Simulation summary

When Bi2O2Te (I4/mmm) is calculated with sX-LDA, the calculated HOMO-LUMO gap is 0.093 eV. We ran HSE06 on a neutral In vacancy defect (site 5 of 8) in In8P3As5 (No. 160) (48-atom cell) (remark: doubtful: a hybrid seldom loses a moment, so this one has probably kept a false state from its start) and found that its calculated HOMO-LUMO gap is 0.000 eV, its net μ_spin per cell is 0.006 Bohr magnetons and its largest atomic spin magnetic moment is 0.437 Bohr magnetons. When Hg2Zn2SeTe3 (Pm) is calculated with r²SCAN, the calculated HOMO-LUMO gap is 0.036 eV. We ran HSE06+D3(BJ) on Mo3S3Se2Te (No. 156) and found that its calculated HOMO-LUMO gap is 0.099 eV. We ran HSE06 on Mo at the Cd position in chalcopyrite cadmium tin arsenide (1 in 8) and found that its calculated HOMO-LUMO gap is 0.034 eV. We ran rev-vdW-DF2 on a neutral Se vacancy in Hf2ZrS4Se2 (P-3m1) (36-atom cell) (remark: doubtful: the moment doesn't fit the electron count, so bands are partly filled on this k-mesh) and found that its calculated HOMO-LUMO gap is 0.000 eV. We ran HSE06 on Au at the vanadium position in scheelite-type yttrium orthovanadate (No. 88) (1 in 4) and found that its calculated HOMO-LUMO gap is 1.291 eV, its net μ_spin per cell is 2 Bohr magnetons and its largest atomic spin magnetic moment is 0.449 Bohr magnetons. When Rh at the Al position in Ta3Al2C (No. 213) (1 in 8) is calculated with HSE06, the calculated HOMO-LUMO gap is 0.000 eV. We ran r²SCAN on vanadium at the Hf position in tetragonal hafnia (25% V) and found that its calculated HOMO-LUMO gap is 0.485 eV. When I at the Te position (next to 2 Hf and 1 Zr) in Hf3ZrS5Te3 (No. 6) (1 in 6) is calculated with vdW-DF2, the calculated HOMO-LUMO gap is 0.000 eV. When a neutral Sb interstitial in In7AsSb6 (I-4m2) (28-atom cell) is calculated with PBEsol, the calculated HOMO-LUMO gap is 0.000 eV. When a neutral Zr vacancy in ZrFe2Si (Fm-3m) (32-atom cell) is calculated with r²SCAN (remark: doubtful: the moment doesn't fit the electron count, so bands are partly filled on this k-mesh), the calculated HOMO-LUMO gap is 0.000 eV. When Bi at the Se position (site 1 of 3) in Hf2Ti2S5Se3 (No. 6) (1 in 6) is calculated with TM, the calculated HOMO-LUMO gap is 0.000 eV. When a neutral Sb vacancy (site 2 of 4) in Ga8AsSb7 (Amm2) (32-atom cell) is calculated with HSE06, the calculated HOMO-LUMO gap is 0.000 eV. We ran HSE06 on a neutral Sr vacancy defect (9-fold site) in Sr3Mn2O7 (No. 139) (48-atom cell) (remark: not the ground state) and found that its calculated HOMO-LUMO gap is 0.000 eV, its net μ_spin per cell is 26 Bohr magnetons and its largest atomic spin magnetic moment is 2.822 Bohr magnetons. When Sn3Ge11Si2 (No. 156) is calculated with LDA, the calculated HOMO-LUMO gap is 0.000 eV. When W at the Cu position in copper(I) tetracyanoborate (No. 215) (1 in 4) is calculated with HSE06, the calculated HOMO-LUMO gap is 0.330 eV, the net μ_spin per cell is 1 Bohr magnetons and the largest atomic spin magnetic moment is 0.262 Bohr magnetons. When a neutral Ca vacancy in Ca2VO3 (C2/m) (48-atom cell) is calculated with DD-RSH-CAM, the calculated HOMO-LUMO gap is 1.321 eV, the net μ_spin per cell is 0.000 Bohr magnetons and the largest atomic spin magnetic moment is 2.443 Bohr magnetons. We ran PBEsol on Se at the N position (next to 1 Al and 3 Ga) in Ga3AlN2P2 (No. 156) (1 in 8) and found that its calculated HOMO-LUMO gap is 0.000 eV. We ran LDA on a neutral Sb vacancy (site 1 of 4) in GaAl3Sb4 (P3m1) (32-atom cell) (remark: doubtful: the moment doesn't fit the electron count, so bands are partly filled on this k-mesh) and found that its calculated HOMO-LUMO gap is 0.000 eV. We ran RS-DDH on Pt substituting for Ag in Rb2AgBr3 (Pnma) (1 in 8) and found that its calculated HOMO-LUMO gap is 3.715 eV, its net μ_spin per cell is 1 Bohr magnetons and its largest atomic spin magnetic moment is 0.744 Bohr magnetons. We ran HSE06 on Ir substituting for Al in chalcopyrite AgAlS2 (I-42d) (1 in 8) and found that its calculated HOMO-LUMO gap is 0.000 eV, its net μ_spin per cell is 2 Bohr magnetons and its largest atomic spin magnetic moment is 1.217 Bohr magnetons. When N substituting for O (site 5 of 8) in Mg2Sc3GaO8 (Cm) (1 in 16) is calculated with DD-r²SCANH, the calculated HOMO-LUMO gap is 3.877 eV, the net μ_spin per cell is 1 Bohr magnetons and the largest atomic spin magnetic moment is 0.728 Bohr magnetons. We ran r²SCAN+D3(BJ)-ATM on As at the S position (site 1 of 4) in HfZr2TiS8 (No. 164) (1 in 24) and found that its calculated HOMO-LUMO gap is 0.000 eV. When Cu at the Ge position (4-fold site) in titanite-type CaGe2O5 (No. 15) (1 in 8) is calculated with DD-RSH-CAM, the calculated HOMO-LUMO gap is 3.519 eV, the net μ_spin per cell is 3 Bohr magnetons and the largest atomic spin magnetic moment is 1.035 Bohr magnetons. When a neutral Te vacancy defect (site 2 of 2) in Sr4Te3 (No. 166) (28-atom cell) is calculated with TASK, the calculated HOMO-LUMO gap is 0.124 eV. When Cu2CdSnTe4 (No. 121) is calculated with r²SCAN, the calculated HOMO-LUMO gap is 0.161 eV. When Pb substituting for Ge in stannite Cu2CdGeSe4 (I-42m) (1 in 8) is calculated with rev-vdW-DF2, the calculated HOMO-LUMO gap is 0.000 eV. When Y at the Sn position in ilmenite-type zinc metastannate (No. 148) (1 in 8) is calculated with DD-r²SCANH, the calculated HOMO-LUMO gap is 0.000 eV, the net μ_spin per cell is 1 Bohr magnetons and the largest atomic spin magnetic moment is 0.147 Bohr magnetons. When Ge substituting for Sb (site 2 of 2) in Ga2Al2As3Sb (Cm) (1 in 6) is calculated with r²SCAN+D3(BJ)-ATM, the calculated HOMO-LUMO gap is 0.000 eV. When Cd at the Al position (site 4 of 4) in Al7N2As5 (No. 8) (1 in 14) is calculated with HSE06, the calculated HOMO-LUMO gap is 0.000 eV. When Au at the Si position in tribarium silicate (No. 140) (1 in 4) is calculated with HISS, the calculated HOMO-LUMO gap is 2.103 eV, the net μ_spin per cell is 1 Bohr magnetons and the largest atomic spin magnetic moment is 0.876 Bohr magnetons.